DFT results

LDA gives In at the Ge position in γ-Mg2GeO4 (1/8 substitution) (remark: doubtful: it includes the strain energy of another functional's geometry) a ΔE_sub of 3.39 eV. PBEsol predicts that the (11-20) surface plane of BiMnCsCl6 [P312] (film thickness 6.8 Å) has an ionisation energy of 6.28 eV. PBEsol gives Pd2Pt4Nb [C2/m] a density of electronic states g(E) within roughly 0.2 eV on either side of the Fermi level of 0.764 states/eV per atom, a GH of 94.71 GPa, an isotropic Young's modulus in the Voigt–Reuss–Hill (VRH) scheme of 253.5 GPa, a Poisson's ratio from the Hill-averaged bulk and shear moduli of 0.338, an isotropic aggregate VP of 4.761 km s⁻¹ and a polycrystalline shear wave velocity of 2.353 km s⁻¹. GW (G0W0 from HSE06) predicts that GaInAsSb [P3m1] has a computed electronic band gap of 0.50 eV. vdW-DF-cx gives a neutral missing Pd atom (site 2 of 4) in Pd9Zr2Y [P4/mmm] (24-atom host supercell) a density of electronic states g(E) within roughly 0.4 eV on either side of the Fermi level of 0.150 states/eV per atom. HSEsol predicts that Ti5NbTa2C6 [Amm2] has an average volume per atom of 11.4 A^3/atom. SevenNet-0 (machine-learned potential) predicts that the (101) surface plane of Th2Ge [I4/mcm] (film thickness 6.9 Å) has a surface energy of 0.92 J/m2. SG4 predicts that the (010) surface plane of Ag2AsSe3 [Imm2] (film thickness 12.0 Å) (remark: doubtful: it includes the strain energy of another functional's geometry) has a surface energy of 0.17 J/m2. PBEsol gives In2AuNi2 [P4/mbm] a computed electronic band gap of 0.00 eV. PET-OMAD-S (machine-learned potential) gives the (100) surface plane of ZnBeS2 [Pna21] (film thickness 6.2 Å) a surface energy of 0.53 J/m2. MACE-MPA-0 (machine-learned potential) predicts that Ni6InSn [P-6m2] has a formation energy per atom of -0.13 eV atom⁻¹. SevenNet-0 (machine-learned potential) gives LaGa2 [P6/mmm] a GH of 17.57 GPa, an isotropic Young's modulus in the Voigt–Reuss–Hill (VRH) scheme of 48.41 GPa, a second-order elastic constant C11 of 100.8 GPa, a second-order elastic constant C12 of 68.85 GPa, a second-order elastic constant C13 of 49.16 GPa and a second-order elastic constant C33 of 75.03 GPa. HSE06 predicts that Si substituting for Ga (next to 6 Mg and 3 Sc) in MgScGa [P31m] (1 in 9) has a ΔE_sub of 0.25 eV. HSE06 gives the (110) surface plane of Nb2Ti2ZrN5 [I4mm] (film thickness 6.5 Å) (remark: doubtful) a density of electronic states g(E) within roughly 0.2 eV on either side of the Fermi level of 0.302 states/eV per atom. r²SCAN+D3(BJ)-ATM predicts that Sb at the Ag position in delafossite InAgO2 [R-3m] (1/7 substitution) has a ΔE_sub of 0.42 eV. PET-OMat-S (machine-learned potential) gives MoZrTi2Se3S5 [Cm] (remark: doubtful: it includes the strain energy of another functional's geometry) a formation energy per atom of -1.08 eV atom⁻¹. HISS gives V substituting for Hf in HfSiO4 [I41/amd] (25% V) a computed max. energy gap near EF of 4.256 eV, a computed gap between the highest occupied and lowest unoccupied levels of 4.256 eV, a net magnetic moment of the simulation cell (spin only) of 1 Bohr magnetons and a maximum atom-resolved spin moment of 0.968 Bohr magnetons. As measured, undoped HfSiO4 (amorphous) has a band gap of 6.0 eV. PET-MAD-S 1.6 (machine-learned potential) predicts that InGa2As2Sb [Imm2] has a formation energy per atom of -0.32 eV atom⁻¹. r²SCAN+D3(BJ)-ATM gives the (110) surface plane of Zn2Sr3Ba [C2/m] (film thickness 12.8 Å) a work function φ of 2.55 eV. r2SCAN gives a neutral missing Zn atom in ZnLaMg4 [Pmma] (24-atom supercell, referenced to the pure elements) a ΔEf of 0.92 eV. PBEsol predicts that Hg at the In position (site 1 of 2) in In3Pd12Pt [P4/mmm] (1/6 substitution) has a density of electronic states g(E) within roughly 0.4 eV on either side of the Fermi level of 0.968 states/eV per atom. HSE06 predicts that a neutral Ca-on-Zr antisite in ZrY2CaAs4 [P2/m] (32-atom supercell, referenced to the pure elements) (remark: doubtful: it includes the strain energy of another functional's geometry) has a ΔEf of 1.22 eV. r2SCAN gives Pb at the Mn position in Mn2Na3SbO6 [C2/m] (1/6 substitution) a net magnetic moment of the simulation cell (spin only) of 5 Bohr magnetons and a maximum atom-resolved spin moment of 4.396 Bohr magnetons. r2SCAN gives Bi at the vanadium position in VRb2As2 [Ibam] (1/6 substitution) a net magnetic moment of the simulation cell (spin only) of 4 Bohr magnetons and a maximum atom-resolved spin moment of 1.382 Bohr magnetons.